When a vacancy of In in bixbyite In2O3 (Ia-3) (charge +2, spin 3/2, on the In site with 6 O at a mean 2.19 Å, about C2 symmetry, nucleus: In with 6 O at 2.13 to 2.20 Å, 2.17 Å from the atom with the most spin, mean of 2 alike) is calculated with hybrid DFT (HSE06) (remark: a lower, rearranged state exists; the state is in doubt; the ground state is unsure; the isotropic part lacks core polarization), the ¹¹⁵In HFC tensor principal value closest to zero is -38.8 MHz, the intermediate-magnitude principal value of the ¹¹⁵In hyperfine tensor is -39.6 MHz and the principal ¹¹⁵In hyperfine coupling constant of largest magnitude is -40.0 MHz.